First-principles data

Compound  Symmetry  Case  Functional  Remark  Result
Tl2CdTiO4  I-4  -  r2SCAN meta-GGA  -  median energy of the optical transitions 6.137 eV
YGe2TaO8  I-4m2  S-on-O substitution (site 1 of 2), 12.5% S  DFT-LDA  -  median energy of the optical transitions 7.209 eV
FrLiAg2S2  C2/m  -  HSE06 hybrid DFT  -  median energy of the optical transitions 6.589 eV; energy of mixing from FrLi3S2 and FrAg3S2 in the P-3m1 structure -18.83 meV/atom
TiSe2O6  P21/c  -  HSE06 hybrid DFT  -  median energy of the optical transitions 7.965 eV
ordered MgGa0.5AlIn0.5O4  Cm  -  BEEF-vdW  -  median energy of the optical transitions 10.50 eV
CsKS  Pnma  -  r2SCAN meta-GGA  -  median energy of the optical transitions 6.434 eV
RhPSe  P213  -  BEEF-vdW  -  median energy of the optical transitions 2.809 eV
ordered Mg0.4Hg0.6S0.2Se0.8  Cm  -  r2SCAN meta-GGA  -  median energy of the optical transitions 4.162 eV
ordered Ag2CdSi0.5Ge0.5S4  Pm  -  HSE06 hybrid DFT  -  median energy of the optical transitions 6.927 eV
Cu2ZnGa2Se3S2  Cm  -  DFT (PBEsol)  -  median energy of the optical transitions 4.275 eV; energy of mixing from Cu2ZnGa2S5 and Cu2ZnGa2Se5 in the Cm structure -1.129 meV/atom
LiHfRhPb  F-43m  -  DFT (PBEsol)  -  median energy of the optical transitions 3.022 eV
CaPbMoO5  Imm2  -  rev-vdW-DF2  -  median energy of the optical transitions 6.208 eV; energy of mixing from Pb2MoO5 and Ca2MoO5 in the I4mm structure -2.154 meV/atom
MgCd4BeS3Te3  Cm  -  r2SCAN50  -  median energy of the optical transitions 8.411 eV
copper(I) nitrate  R-3c  Ag-on-Cu substitution, 1 in 8  DFT (PBEsol)  -  median energy of the optical transitions 1.481 eV
AgLiCdSiSe2S2  P1  -  HSE06 hybrid DFT  -  median energy of the optical transitions 7.032 eV; energy of mixing from AgLiCdSiS4 and AgLiCdSiSe4 in the I-4 structure 2.095 meV/atom
copper(I) tetrabromoaluminate  C2  -  revM06  -  median energy of the optical transitions 11.60 eV
Ge4SeTe2S  Cm  -  DFT (PBEsol)  -  median energy of the optical transitions 1.463 eV; energy of mixing from Ge4SeTe3 and Ge4SeS3 in the Pm structure 19.85 meV/atom
ordered CdS0.75Te0.125Se0.125  Pm  -  PBE0  -  median energy of the optical transitions 6.994 eV
Sr2Sn3O8  C2/m  -  DFT (PBEsol)  -  median energy of the optical transitions 8.597 eV
ordered SnSe0.5S0.5  Pm  -  rev-vdW-DF2  -  median energy of the optical transitions 2.266 eV; energy of mixing from SnSe and SnS in the Cmcm structure 7.453 meV/atom
ordered Al1.25Ga0.75GeO5  P1  -  HSE06 hybrid DFT  -  median energy of the optical transitions 13.30 eV
ordered Zn0.375Cd0.625Se0.125Te0.875  Pmm2  -  M08-SO  -  median energy of the optical transitions 6.448 eV
Ca6PtO8  Fm-3m  -  r2SCAN meta-GGA  -  median energy of the optical transitions 8.431 eV
scandium tantalate  Pnc2  -  DFT (PBEsol)  -  median energy of the optical transitions 7.066 eV
monoclinic Ba2BiSbO6  -  -  r2SCAN meta-GGA  -  median energy of the optical transitions 7.596 eV; energy of mixing from BaBiO3 and BaSbO3 in the P-1 structure -141.3 meV/atom
ZnAg2SiS4  Fmm2  -  HSE06 hybrid DFT  -  median energy of the optical transitions 7.410 eV
Sr4SnPbS6  C2  -  HSE06 hybrid DFT  -  median energy of the optical transitions 5.290 eV
CoRh3As4S4  R3  -  DSH  -  median energy of the optical transitions 4.049 eV
ZnCuMo2O8  P-1  -  HSE06 hybrid DFT  doubtful: the result may have an error that comes from the set-up or the analysis  median energy of the optical transitions 8.054 eV
PbTaNbV2O11  R3m  -  HSE06 hybrid DFT  -  median energy of the optical transitions 7.938 eV
ordered Bi2Si0.5Ge0.5O5  Cm  -  evGW@r2SCAN  -  median energy of the optical transitions 8.624 eV
Na2AlBS4  C2  -  EV93  -  median energy of the optical transitions 7.008 eV